{"compound": "Al2B4N3P3", "space_group": "C2", "method": "MACE-MPA-0 (machine-learned potential)", "formation energy [eV per atom]": -0.3}
{"compound": "RhAsI", "space_group": "P3m1", "method": "PET-OMat-S (machine-learned potential)", "remark": "doubtful: it includes the strain energy of another functional's geometry", "formation energy [eV per atom]": -0.2}
{"compound": "HfO8Ti2Zr", "space_group": "Pmmm", "method": "DFT (r2SCAN)", "formation energy [eV per atom]": -3.5}
{"compound": "AlGa2N3", "space_group": "Imm2", "method": "DFT (PBE)", "remark": "doubtful: it includes the strain energy of another functional's geometry", "formation energy [eV per atom]": -0.7}
{"compound": "Bi3SbSe3Te3", "space_group": "Cm", "method": "PET-OMAD-S (machine-learned potential)", "formation energy [eV per atom]": -0.3}
{"compound": "CoGeNiSi", "space_group": "Pmm2", "method": "DFT (PBEsol)", "formation energy [eV per atom]": -0.4}
{"compound": "ZnZr2", "space_group": "I4/mmm", "method": "DFT (LDA)", "remark": "doubtful: it includes the strain energy of another functional's geometry", "formation energy [eV per atom]": -0.2}
{"compound": "CoMnNi2", "space_group": "Pmmm", "method": "DFT (LDA)", "remark": "not the ground state", "formation energy [eV per atom]": 0.1}
{"compound": "In5As3Sb2", "space_group": "Cm", "method": "DFT (PBE)", "formation energy [eV per atom]": -0.2}
{"compound": "matlockite-type BrFSr", "method": "revPBE", "remark": "doubtful: it includes the strain energy of another functional's geometry", "formation energy [eV per atom]": -2.9}
{"compound": "Br3Sb", "space_group": "C2/m", "method": "PET-MAD-S 1.6+D3(BJ) (machine-learned potential)", "formation energy [eV per atom]": -0.9, "experiment": "Br3Sb (phase not stated): formation enthalpy = -259 kJ/mol (298 K)"}
{"compound": "Cl3HK2Na2", "space_group": "I4/mmm", "method": "MACE-MPA-0 (machine-learned potential)", "formation energy [eV per atom]": -1.5}
{"compound": "Hg2SSe", "space_group": "P3m1", "method": "DFT (PBEsol)", "formation energy [eV per atom]": -0.2}
{"compound": "Cd3Zn5S8", "space_group": "Pm", "method": "PET-OMat-S (machine-learned potential)", "formation energy [eV per atom]": -0.7}
{"compound": "Al5As3InP3", "space_group": "P1", "method": "PET-OMAD-S (machine-learned potential)", "formation energy [eV per atom]": -0.4}
{"compound": "C4Si3Sn", "space_group": "P3m1", "method": "DFT (LDA)", "remark": "doubtful: it includes the strain energy of another functional's geometry", "formation energy [eV per atom]": 0.1}
{"compound": "Co2Fe5MnNiPt", "space_group": "Pm", "method": "DFT (r2SCAN)", "remark": "doubtful: it includes the strain energy of another functional's geometry", "formation energy [eV per atom]": -0.1}
{"compound": "Te2W", "space_group": "Pmn2_1", "system": "nanosheet, layer number N = 1", "method": "PET-MAD-S 1.6 (machine-learned potential)", "remark": "doubtful: it includes the strain energy of another functional's geometry", "formation energy [eV per atom]": -0.1}
{"compound": "Sn2S3Se", "space_group": "Pmn21", "method": "DFT (LDA)", "formation energy [eV per atom]": -0.5}
{"compound": "Al3NiPt", "space_group": "P3m1", "method": "SevenNet-0 (machine-learned potential)", "formation energy [eV per atom]": -0.8}
{"compound": "α-quartz SiO2", "space_group": "P3221", "method": "WC", "remark": "doubtful: it includes the strain energy of another functional's geometry", "formation energy [eV per atom]": -2.8, "experiment": "formation enthalpy = -910 kJ/mol, or -3.14 eV/atom (α quartz, 298 K)"}
{"compound": "Si6Ta2Ti", "space_group": "C222", "method": "PET-MAD-S 1.6 (machine-learned potential)", "formation energy [eV per atom]": -0.5}
{"compound": "Fe2Mn2Ni3Pt9", "space_group": "I4/mmm", "method": "DFT (PBE)", "formation energy [eV per atom]": -0.3}
{"compound": "HfS3SnTe", "space_group": "Pm", "method": "r²SCAN+D3(BJ)", "formation energy [eV per atom]": -1.0}